Formula & System & Method & Remark & Shortest Pt–Ga separation, defect charge +1 [Å] \\
\hline
GaSb & $\mathrm{Pt_{i}}$ & DD-RSH-CAM & this charge state isn't settled & 2.54 \\